r²SCAN gives CaPd4P2 [P42/mnm] a unit-cell parameter a of 7.786 Å and a c of 3.707 Å.